First-principles data

Re (space group P6_3/mmc), F_i migration, highest TS for [001] diffusion, F–Re coordination number 3
functional: DFT-r2SCAN
d_min(F-Re): 1.95 Å
distance from F to the nearest ideal Re lattice site: 1.60 Å
jump length of F: 0.94 Å